DFT results

| Formula | Symmetry | Case | Method | Result |
|---|---|---|---|---|
| B4MgNSc2 | R-3m | - | r2SCAN | shear modulus 145 GPa; Young's modulus 342 GPa |
| Ir2Si | Fm-3m | spin-orbit: if heavy | Ziman's formula (on r2SCAN's electron-phonon coupling, with PBEsol's spin-orbit correction) | rise of the phonon-limited resistivity with temperature at 300 K in r2SCAN, with any correction for spin-orbit coupling 0.361 % per K |
| AgCu3O6Pd2 | Pmna | - | r2SCAN | density 7.07 g/cm³; energy above competing phases 25 meV/atom; cohesive energy 3.94 eV/atom |
| Pd3S2 | R32 | - | r2SCAN | shear modulus 34 GPa; Young's modulus 93 GPa |